| Compound | Symmetry | Method | Volume [Å³ per atom] |
|---|---|---|---|
| CoFeS2 | I-42d | r2SCAN | 18 |
| Rb₂Hg₃S₄ | Ibam | r2SCAN | 28 |